{"compound": "KCa2IO6", "space_group": "Pmn21", "method": "r²SCAN", "formation energy from the elements [eV per atom]": -1.95}
{"compound": "Sr2Pd3GaSi4", "space_group": "P-4m2", "method": "r²SCAN", "elastic constant C11 [GPa]": 161, "elastic constant C12 [GPa]": 51.1, "elastic constant C13 [GPa]": 77.1, "elastic constant C33 [GPa]": 151, "elastic constant C44 [GPa]": 51.1, "elastic constant C66 [GPa]": 29.3}